Computed values

## C3H5NSe2 (P-1, no. 2)
rVV10 results
lowest optical phonon at the zone centre (negative if imaginary): 35.49 cm⁻¹

## RbBeAs (P63/mmc)
HSE results
calculated band gap: 1.46 eV

## Pt6FeW (P4/mmm, no. 123)
GGA-PBEsol results
density: 19.90 g/cm³
mean distance to the nearest neighbour: 2.737 Å
lattice constant a: 5.506 Å
lattice constant c: 3.881 Å
mean distance from the Pt site to its 12 nearest neighbours: 2.750 Å

## AlCuZr2 (P4/mmm, no. 123)
GGA-PBEsol results
elastic constant C13: 100.3 GPa
elastic constant C33: 171.3 GPa
elastic constant C44: 78.35 GPa
Poisson's ratio (Hill average): 0.304
longitudinal speed of sound in a polycrystal: 5.418 km/s
transverse speed of sound in a polycrystal: 2.874 km/s

## MoTa3C4 (I4/mmm, no. 139)
PET-OMAD-S (machine-learned potential) results
volume: 10.8 Å³/atom

## SnHfSe2Te2 (Pm, no. 6), under biaxial strain of -2% in the (001) plane
SCAN results
density of states within about 0.4 eV of the Fermi level: 0.254 states/eV per atom

## Mn6LuSe8 (Fm-3m, no. 225), +1% axial strain in the [111] direction
r²SCAN results
remark: not the ground state
net magnetic moment: 1.93 μB/atom

## LaMnSbO6 (P312), -2% biaxial strain in the (0001) plane
PBEsol+SOC results
largest spin moment on one atom: 2.674 μB
largest orbital moment on one atom, in size: 0.021 μB

## ScSiGe (Cmcm, no. 63)
SOGGA results
formation energy: -0.57 eV/atom

## ZnNi6Ti (P-6m2, no. 187)
OFR2 results
remark: doubtful: it includes the strain energy of another functional's geometry
formation energy: -0.26 eV/atom

## Ti4RuAu (P4/mmm), +3.6% uniaxial strain along [001]
SCAN results
volume: 16.1 Å³/atom

## CrPbF6 (I4/m, no. 87)
r²SCAN results
remark: doubtful
formation energy: -2.68 eV/atom